Simulation summary

Fr₂AgCmBr₆ (Fm3̄m)
functional: r2SCAN+rVV10
formation energy: -1.76 eV per atom

Zn₃Ru₂Y₂ (C2/m)
functional: r2SCAN meta-GGA
elastic constant (C46): 8.9 GPa

GaPd₈Te₂ (C2/m)
functional: r2SCAN meta-GGA
mean Bader basin volume (Pd): 16.7 Å³
mean Bader basin volume (Ga): 11.7 Å³
mean Bader basin volume (Te): 19.0 Å³

AgTaO2(SeO3) (Pbcm)
functional: HSE06 hybrid DFT
theoretical band gap: 3.63 eV

ScTe3 (P21/m)
functional: HSE06 hybrid DFT
theoretical band gap: 0.00 eV

AlAu₂Y₃ (P4/mmm)
functional: r2SCAN meta-GGA
shear modulus: 35.5 GPa
Young's modulus: 93.2 GPa
Poisson ratio: 0.31
density: 8.19 g/cm³
hydrostatic bulk modulus: 82.9 GPa
universal anisotropy index: 0.30

Ni₉Y₂La (R3̄m)
functional: r2SCAN meta-GGA
bulk modulus: 137 GPa

AgPd₉Mn₂ (P4/mmm)
functional: r2SCAN meta-GGA
elastic constant (C11): 200 GPa
elastic constant (C12): 143 GPa
elastic constant (C13): 140 GPa
elastic constant (C33): 203 GPa
elastic constant (C44): 76.3 GPa
elastic constant (C66): 76.9 GPa

Pt₃TeS₈ (R3̄m)
functional: r2SCAN+rVV10
elastic constant (C11): 135 GPa
elastic constant (C12): 43.2 GPa
elastic constant (C13): 15.2 GPa
elastic constant (C33): 33.1 GPa
elastic constant (C44): 8.1 GPa
elastic constant (C14): 2.5 GPa

ZnNb₂C (P6₃/mmc)
functional: r2SCAN meta-GGA
absorption of a small sphere in water (400 to 700 nm): 12 μm²/μm³
absorption of a small sphere in water (700 to 1350 nm): 4.6 μm²/μm³

GaIr₂Ca₂Ge₃ (Cm), iridium-193 Mössbauer spectra
functional: r2SCAN meta-GGA
mean isomer shift against Ir metal: 0.46 mm/s

Rb4K2In2O5 (C2/m)
functional: r2SCAN shifted to the HSE06 gap
refractive index at long wavelengths: 1.92
electronic permittivity: 3.67
refractive index at 589 nm: 2.08
birefringence at long wavelengths: 0.178
birefringence at 589 nm: 0.386
onset of direct absorption at 1 per μm: 2.60 eV

Cm₂SiI₂ (P3̄m1)
functional: HSE06 hybrid DFT
theoretical gap of one spin: 1.07 eV

Ca3IrN3 (P63/m)
functional: r2SCAN meta-GGA
states at the Fermi level per eV per atom of its element (Ca 3d): 0.26
states at the Fermi level per eV per atom of its element (Ir 5d): 1.00
states at the Fermi level per eV per atom of its element (N 2p): 0.44

PtRh₆Mo (P4/mmm)
functional: r2SCAN meta-GGA
electrons per atom (filled shells, Mo 4d): 5.0
band centre from the Fermi level (filled shells, Mo 4d): -3.38 eV
electrons per atom (filled shells, Rh 4d): 8.1
band centre from the Fermi level (filled shells, Rh 4d): -3.07 eV
electrons per atom (filled shells, Pt 5d): 8.9
band centre from the Fermi level (filled shells, Pt 5d): -3.55 eV

Ca2BiInO6 (R-3)
functional: r2SCAN meta-GGA
field gradient Vzz (Ca): 4.67 ×10²¹ V/m²
field gradient's asymmetry (Ca): 0.00
quadrupole coupling size (Ca): 4.61 MHz
highest NQR line (Ca): 0.987 MHz
field gradient Vzz (Bi): -5.17 ×10²¹ V/m²
field gradient's asymmetry (Bi): 0.00